formula; symmetry; theory; remark; ΔE_mix vs. P4/nmm RbMgBi and P4/nmm KMgBi [meV atom⁻¹]
Bi4Mg4RbK3; I4mm, #107; PBEsol+D3(BJ); doubtful: it includes the strain energy of another functional's geometry; 1.849
Bi4Mg4Rb3K; I4mm, #107; SCAN; -; 1.335